Simulation summary

| Crystal | Case | Theory | Remark | Result |
|---|---|---|---|---|
| a-In–Ga–Zn–O with cation ratio In:Ga:Zn = 3:1:1 | H atom (neighbours In at 1.72 Å (which has 4 O), In at 2.18 Å (4 O); nearest O at 2.11 and 2.61 Å) at an O vacancy with one H 2.4 Å away (charge 0; as H on metal; the missing O was bonded to 3 In and 1 Ga; the metals nearest to the vacant site are Ga at 1.6 Å, In at 2.3 Å, In at 2.5 Å, In at 3.6 Å and Ga at 3.8 Å) | HSE06 on r2SCAN geometries | not checked against measurements; a learned potential made the glass; it may ionize in a larger cell; this form is never the stable one in HSE06 | isotropic ¹H hyperfine coupling 80.7 MHz; principal ¹H hyperfine value (smallest in size) 78.4 MHz; principal ¹H hyperfine value (middle in size) 79.0 MHz; principal ¹H hyperfine value (largest in size) 84.8 MHz |
| Ga-Zn-O in the amorphous phase (Ga:Zn at. ratio 1:1) | H atom (neighbours Ga at 1.66 Å (which has 3 O), Ga at 1.83 Å (3 O); nearest O at 2.61 and 2.65 Å) at an O vacancy holding one H (charge 0; as H on metal; the missing O was bonded to 3 Ga; nearest metals Ga at 1.6 Å, Ga at 2.0 Å, Ga at 2.1 Å, Zn at 3.2 Å and Zn at 3.3 Å) | LAK on r2SCAN geometries | not checked against measurements; a learned potential made the glass; it may ionize in a larger cell; this form is never the stable one in HSE06 | isotropic ¹H hyperfine coupling 103 MHz; principal ¹H hyperfine value (smallest in size) 89.0 MHz; principal ¹H hyperfine value (middle in size) 91.0 MHz; principal ¹H hyperfine value (largest in size) 129 MHz |
| a-In–Ga–Zn–O with cation ratio In:Ga:Zn = 1:2:1 | H atom (neighbours Ga at 1.65 Å (which has 3 O), Zn at 1.76 Å (3 O); nearest O at 2.59 and 2.68 Å) at an O vacancy holding one H (charge 0; as H on metal; the missing O was bonded to 2 Ga and 1 Zn; nearest metals Zn at 1.7 Å, Ga at 1.9 Å, Ga at 1.9 Å, Ga at 3.1 Å and Zn at 3.3 Å) | LAK on r2SCAN geometries | not checked against measurements; a learned potential made the glass; it may ionize in a larger cell; this form is never the stable one in HSE06 | isotropic ¹H hyperfine coupling 126 MHz; principal ¹H hyperfine value (smallest in size) 117 MHz; principal ¹H hyperfine value (middle in size) 119 MHz; principal ¹H hyperfine value (largest in size) 143 MHz |
| non-crystalline InGaZnO₄ | H atom (neighbours Zn at 1.72 Å (which has 3 O), In at 1.99 Å (5 O); nearest O at 2.60 and 2.85 Å) at an O vacancy holding one H (charge 0; as H on metal; the missing O was bonded to 3 In and 1 Zn; nearest metals Zn at 1.8 Å, In at 2.2 Å, In at 2.4 Å, In at 2.4 Å and Ga at 3.7 Å) | HSE06 on r2SCAN geometries | not checked against measurements; a learned potential made the glass; it may ionize in a larger cell; this form is never the stable one in HSE06 | isotropic ¹H hyperfine coupling 89 MHz; principal ¹H hyperfine value (smallest in size) 83.0 MHz; principal ¹H hyperfine value (middle in size) 84.0 MHz; principal ¹H hyperfine value (largest in size) 101 MHz |
| amorphous In-Ga oxide (In:Ga = 1:2) | H that isn't a hydroxyl's at an O vacancy holding one H (charge 0; with one electron trapped on metals) | r²SCAN | not checked against measurements; a learned potential made the glass; such forms are almost never the stable ones; some sites may ionize in a larger cell; some sites have a separate and much higher structure than the next lower charge's | isotropic ¹H hyperfine coupling (mean over the 8 sites where it's bonded to 1 In and 1 Ga) 52 MHz |
| amorphous In-Ga-Zn oxide (In:Ga:Zn = 1:4:1) | H atom (neighbours Ga at 1.54 Å (which has 3 O); nearest O at 2.52 and 2.63 Å) at an O vacancy with one H 4.3 Å away (charge 0; as H on metal; the missing O was bonded to 3 Ga; the metals nearest to the vacant site are Ga at 1.7 Å, Zn at 2.0 Å, In at 2.1 Å, Ga at 3.1 Å and Zn at 3.4 Å) | LAK on r2SCAN geometries | not checked against measurements; a learned potential made the glass; this form is never the stable one in HSE06 | isotropic ¹H hyperfine coupling 2.5 MHz; principal ¹H hyperfine value (smallest in size) 1.8 MHz; principal ¹H hyperfine value (middle in size) 1.8 MHz; principal ¹H hyperfine value (largest in size) 3.9 MHz |
| a-In–Ga–Zn–O with cation ratio In:Ga:Zn = 2:3:1 | H atom (neighbours Ga at 1.62 Å (which has 3 O), In at 2.17 Å (5 O); nearest O at 2.66 and 2.78 Å) at an O vacancy holding one H (charge 0; as H on metal; the missing O was bonded to 1 In, 2 Ga and 1 Zn; nearest metals Ga at 1.8 Å, Ga at 2.2 Å, In at 2.4 Å, Zn at 2.9 Å and Ga at 3.6 Å) | r²SCAN | not checked against measurements; a learned potential made the glass; it may ionize in a larger cell; this form is never the stable one in HSE06 | isotropic ¹H hyperfine coupling 6.4 MHz; principal ¹H hyperfine value (smallest in size) 5.2 MHz; principal ¹H hyperfine value (middle in size) 5.4 MHz; principal ¹H hyperfine value (largest in size) 8.7 MHz |
| In-Zn-O in the amorphous phase (In:Zn at. ratio 5:1) | H atom (neighbours In at 1.82 Å (which has 6 O), In at 2.24 Å (4 O), In at 2.26 Å (5 O); nearest O at 2.27 and 2.41 Å) at an O vacancy with one H 2.3 Å away (charge 0; as H on metal; the missing O was bonded to 3 In; the metals nearest to the vacant site are In at 1.9 Å, In at 2.1 Å, In at 2.2 Å, In at 2.9 Å and In at 3.3 Å) | r²SCAN | not checked against measurements; a learned potential made the glass; it may ionize in a larger cell; this form is never the stable one in HSE06 | isotropic ¹H hyperfine coupling 94.2 MHz; principal ¹H hyperfine value (smallest in size) 91.7 MHz; principal ¹H hyperfine value (middle in size) 92.6 MHz; principal ¹H hyperfine value (largest in size) 98.3 MHz |
| In-Zn-O in the amorphous phase (In:Zn at. ratio 2:1) | H atom (neighbours Zn at 1.73 Å (which has 4 O), In at 1.83 Å (4 O); nearest O at 2.24 and 2.63 Å) at an O vacancy with one H 2.6 Å away (charge 0; as H on metal; the missing O was bonded to 3 In and 1 Zn; the metals nearest to the vacant site are In at 1.8 Å, Zn at 1.9 Å, In at 2.2 Å, In at 2.7 Å and In at 3.4 Å) | r²SCAN | not checked against measurements; a learned potential made the glass; the structure isn't a minimum in HSE06; it may ionize in a larger cell; this form is never the stable one in HSE06 | isotropic ¹H hyperfine coupling 53 MHz; principal ¹H hyperfine value (smallest in size) 51.9 MHz; principal ¹H hyperfine value (middle in size) 52.2 MHz; principal ¹H hyperfine value (largest in size) 55.0 MHz |
| amorphous In-Ga-Zn oxide (In:Ga:Zn = 1:1:2) | H atom (neighbours In at 1.80 Å (which has 5 O); nearest O at 2.41 and 2.67 Å) at an O vacancy with one H 4.0 Å away (charge 0; as H on metal; the missing O was bonded to 2 In and 2 Zn; the metals nearest to the vacant site are Ga at 1.8 Å, In at 2.0 Å, Zn at 2.1 Å, Zn at 2.8 Å and Zn at 3.3 Å) | LAK on r2SCAN geometries | not checked against measurements; a learned potential made the glass; this form is never the stable one in HSE06 | isotropic ¹H hyperfine coupling 12.7 MHz; principal ¹H hyperfine value (smallest in size) 11.4 MHz; principal ¹H hyperfine value (middle in size) 12.2 MHz; principal ¹H hyperfine value (largest in size) 14.5 MHz |
| In-Ga-O in the amorphous phase (In:Ga at. ratio 3:1) | H atom (neighbours Ga at 1.54 Å (which has 3 O); nearest O at 2.26 and 2.53 Å) at an O vacancy with one H 3.9 Å away (charge 0; as H on metal; the missing O was bonded to 1 In and 2 Ga; the metals nearest to the vacant site are Ga at 1.4 Å, In at 2.2 Å, In at 2.5 Å, In at 2.6 Å and In at 3.6 Å) | HSE06 on r2SCAN geometries | not checked against measurements; a learned potential made the glass; this form is never the stable one in HSE06 | isotropic ¹H hyperfine coupling 14.5 MHz; principal ¹H hyperfine value (smallest in size) 13.0 MHz; principal ¹H hyperfine value (middle in size) 13.9 MHz; principal ¹H hyperfine value (largest in size) 16.6 MHz |
| Ga-Zn-O in the amorphous phase (Ga:Zn at. ratio 2:1) | H atom (neighbours Ga at 1.63 Å (which has 3 O), Zn at 1.87 Å (3 O); nearest O at 2.77 and 2.81 Å) at an O vacancy holding one H (charge 0; as H on metal; the missing O was bonded to 2 Ga and 1 Zn; nearest metals Zn at 1.7 Å, Ga at 1.8 Å, Ga at 2.2 Å, Zn at 3.8 Å and Zn at 3.8 Å) | HSE06 on r2SCAN geometries | not checked against measurements; a learned potential made the glass; the structure isn't a minimum in HSE06; it may ionize in a larger cell; this form is never the stable one in HSE06 | isotropic ¹H hyperfine coupling 27.8 MHz; principal ¹H hyperfine value (smallest in size) 24.1 MHz; principal ¹H hyperfine value (middle in size) 25.1 MHz; principal ¹H hyperfine value (largest in size) 34.3 MHz |
| a-In–Ga–Zn–O with cation ratio In:Ga:Zn = 10:1:1 | H atom (neighbours Ga at 1.56 Å (which has 3 O); nearest O at 2.81 and 2.85 Å) at an O vacancy holding one H (charge 0; as H on metal; the missing O was bonded to 2 In and 1 Ga; nearest metals In at 2.1 Å, Ga at 2.2 Å, In at 2.4 Å, Zn at 3.8 Å and In at 3.9 Å) | LAK on r2SCAN geometries | not checked against measurements; a learned potential made the glass; it may ionize in a larger cell; this form is never the stable one in HSE06 | isotropic ¹H hyperfine coupling 59.5 MHz; principal ¹H hyperfine value (smallest in size) 55.9 MHz; principal ¹H hyperfine value (middle in size) 57.2 MHz; principal ¹H hyperfine value (largest in size) 65.3 MHz |
| amorphous In-Ga-Zn oxide (In:Ga:Zn = 3:2:1) | H atom (neighbours In at 1.89 Å (which has 4 O), In at 2.06 Å (5 O), In at 2.20 Å (5 O); nearest O at 2.48 and 2.66 Å) at an O vacancy holding one H (charge 0; as H on metal; the missing O was bonded to 4 In; nearest metals In at 2.1 Å, In at 2.1 Å, In at 2.1 Å, In at 2.6 Å and In at 2.9 Å) | HSE06 on r2SCAN geometries | not checked against measurements; a learned potential made the glass; it may ionize in a larger cell; this form is never the stable one in HSE06 | isotropic ¹H hyperfine coupling 19.1 MHz; principal ¹H hyperfine value (smallest in size) 16.3 MHz; principal ¹H hyperfine value (middle in size) 16.6 MHz; principal ¹H hyperfine value (largest in size) 24.3 MHz |